DFT (LDA) gives a neutral native Au interstitial in Y2Pt3AuAl4 in P-4m2 (30-atom cell, μi = μi(pure element)) (remark: doubtful: it includes the strain energy of another functional's geometry) a formation energy E_f of 0.68 eV.
hybrid DFT (HSE06) gives a neutral vacant Se site (site 5 of 6) in RaGa2SiSe6 in P1 (30-atom cell, μi = μi(pure element)) a formation energy E_f of 2.08 eV.
DFT (r2SCAN) gives a neutral vacant In site (12-fold site) in ScAuIn5 in P4/mmm (28-atom cell, μi = μi(pure element)) a formation energy E_f of -0.01 eV.
SOGGA predicts that a neutral Tl antisite on the Zn site in LiTlZnSe2 in C2/m (30-atom cell, μi = μi(pure element)) (remark: doubtful: it includes the strain energy of another functional's geometry) has a formation energy E_f of 1.22 eV.
BEEF-vdW gives a neutral Se interstitial in Y4AsSe3 in Cmmm (32-atom cell, from the pure elements) (remark: doubtful: it includes the strain energy of another functional's geometry) a formation energy E_f of 1.90 eV.
r²SCAN+SOC gives a neutral H interstitial in La2PdGe2 in C2/m (30-atom cell, from the pure elements) (remark: doubtful: it includes the strain energy of another functional's geometry) a formation energy E_f of -0.74 eV.
DFT-PBEsol predicts that a neutral vacant Zr site in ZrIr2In in P4/mmm (32-atom cell, μi = μi(pure element)) has a formation energy E_f of 2.86 eV.
SevenNet-0 (machine-learned potential) predicts that a neutral vacant Cu site (site 4 of 4) in PtPd2Cu9 in P4/mmm (48-atom cell, μi = μi(pure element)) has a formation energy E_f of 0.98 eV.
hybrid DFT (HSE06) gives a neutral vacant Cu site (10-fold site) in Ca2LaCu4Ga2 in C2/m (27-atom cell, μi = μi(pure element)) (remark: doubtful: it includes the strain energy of another functional's geometry) a formation energy E_f of 0.57 eV.
DFT (r2SCAN) predicts that a neutral vacant N site (site 4 of 6) in Hf3Zr2VN6 in P4mm (48-atom cell, μi = μi(pure element)) (remark: not the ground state) has a formation energy E_f of 3.93 eV.
DFT (LDA) gives neutral interstitial B in MoSi in P4/nmm (in the molybdenum-rich limit, using a cell of 32 atoms) (remark: doubtful: it includes the strain energy of another functional's geometry) a formation energy E_f of 0.85 eV.
hybrid DFT (HSE06) predicts that a neutral native Au interstitial in BaAuAgGe2 in I-4m2 (25-atom cell, μi = μi(pure element)) (remark: doubtful: it includes the strain energy of another functional's geometry) has a formation energy E_f of 1.70 eV.